1. Ir<sub>2</sub>SnPb<sub>3</sub> [Pn-3m], +1.5% shear strain between [001] and [110]: r²SCAN+SOC energy relative to the unstrained cell 0.382 meV/atom, shear stress 0.348 GPa
2. β-tellurium(VI) oxide, +2% uniaxial strain along [0001]: DFT (r2SCAN) energy relative to the unstrained cell 3.156 meV/atom, uniaxial stress, positive in tension 4.466 GPa
3. SrCuO<sub>6</sub>I [P312], +1.5% uniaxial strain along [1-100], other dimensions held: DFT (r2SCAN) (remark: doubtful: two programs disagree under PBEsol) energy relative to the unstrained cell 1.889 meV/atom, uniaxial stress, positive in tension 2.940 GPa
4. LiNbO3-type zinc tin trioxide, +4.5% uniaxial strain along [1-100]: DFT (PBEsol) energy relative to the unstrained cell 14.63 meV/atom, uniaxial stress, positive in tension 9.115 GPa
5. Li<sub>2</sub>TlAlSe<sub>4</sub> [I-4], -3% biaxial strain in the (001) plane: PET-OMAD-S (machine-learned potential) energy relative to the unstrained cell 5.237 meV/atom, mean in-plane stress, positive in tension -1.185 GPa
6. chalcopyrite AISe, -4.5% uniaxial strain along [110]: DFT (PBEsol) energy relative to the unstrained cell 7.314 meV/atom, uniaxial stress, positive in tension -1.828 GPa
7. MgNb<sub>2</sub>Ni<sub>3</sub> [P4/mmm], +1.6% biaxial strain in the (001) plane: PET-OMAD-S (machine-learned potential) energy relative to the unstrained cell 3.173 meV/atom, mean in-plane stress, positive in tension 2.280 GPa
8. In5AlAs2Sb4 [P3m1], -2% biaxial strain in the (0001) plane: r²SCAN+SOC energy relative to the unstrained cell 8.306 meV/atom, mean in-plane stress, positive in tension -2.138 GPa
9. YInO3 [Pnma], +1.5% shear strain between [001] and [010]: DFT (r2SCAN) energy relative to the unstrained cell 0.465 meV/atom, shear stress 0.771 GPa
10. Al<sub>3</sub>GaC<sub>2</sub>O<sub>2</sub> [Fmm2], +1.6% uniaxial strain along [010]: DFT (r2SCAN) energy relative to the unstrained cell 2.062 meV/atom, uniaxial stress, positive in tension 3.582 GPa
11. zinc-blende ZnS [F-43m], +6.75% shear strain between [110] and [001]: r²SCAN+D3(BJ)-ATM energy relative to the unstrained cell 13.88 meV/atom, shear stress 3.405 GPa
12. InGaS<sub>2</sub> [R3m], -2% biaxial strain in the (0001) plane: DFT (LDA) energy relative to the unstrained cell 7.381 meV/atom, mean in-plane stress, positive in tension -2.604 GPa
13. Mg<sub>2</sub>ScTaO<sub>6</sub> [R3], +0.75% biaxial strain in the (0001) plane: r²SCAN+rVV10 energy relative to the unstrained cell 1.401 meV/atom, mean in-plane stress, positive in tension 2.726 GPa
14. Lu<sub>2</sub>Al<sub>2</sub>GaN<sub>5</sub> [R-3m], -3.6% uniaxial strain along [1-100], other dimensions held: DFT (r2SCAN) energy relative to the unstrained cell 18.98 meV/atom, uniaxial stress, positive in tension -16.61 GPa
15. ferroelectric lithium metatantalate, -1.5% uniaxial strain along [0001]: DFT (PBEsol) energy relative to the unstrained cell 1.656 meV/atom, uniaxial stress, positive in tension -3.344 GPa
16. hafnium(IV) silicate [I4<sub>1</sub>/amd], +1% biaxial strain in the (001) plane: DFT (r2SCAN) energy relative to the unstrained cell 2.734 meV/atom, mean in-plane stress, positive in tension 3.976 GPa
17. InGa<sub>6</sub>As<sub>5</sub>Sb<sub>2</sub> [Imm2], -1% biaxial strain in the (001) plane: DFT (r2SCAN) energy relative to the unstrained cell 1.668 meV/atom, mean in-plane stress, positive in tension -1.081 GPa
18. BaLuO6I [P312], +3% biaxial strain in the (0001) plane, other dimensions held: MACE-MPA-0 (machine-learned potential) energy relative to the unstrained cell 20.41 meV/atom, mean in-plane stress, positive in tension 6.012 GPa
19. Ti<sub>2</sub>ZnN MAX phase, +2% biaxial strain in the (0001) plane: PET-MAD-S 1.6 (machine-learned potential) energy relative to the unstrained cell 8.929 meV/atom, mean in-plane stress, positive in tension 5.440 GPa
20. potassium sulfhydrate [P2<sub>1</sub>/m], +1.2% biaxial strain in the (001) plane: DFT (LDA) (remark: doubtful: it relaxed to a cell whose proportions differ from the given one's by over 8%) energy relative to the unstrained cell 0.940 meV/atom, mean in-plane stress, positive in tension 0.594 GPa
21. carborundum [P3m1], -1.5% biaxial strain in the (11-20) plane: BEEF-vdW energy relative to the unstrained cell 8.226 meV/atom, mean in-plane stress, positive in tension -8.489 GPa
22. BaSeBr [Immm], -4.5% uniaxial strain along [010], other dimensions held: DFT (LDA) energy relative to the unstrained cell 9.564 meV/atom, uniaxial stress, positive in tension -1.960 GPa
23. GaAl<sub>3</sub>As<sub>3</sub>Sb [P3m1], -2.4% biaxial strain in the (0001) plane: DFT (PBEsol) energy relative to the unstrained cell 13.30 meV/atom, mean in-plane stress, positive in tension -3.780 GPa
24. LiScPtSi [F-43m], +2% biaxial strain in the (001) plane: SevenNet-l3i5 (machine-learned potential) energy relative to the unstrained cell 0.674 meV/atom, mean in-plane stress, positive in tension 0.561 GPa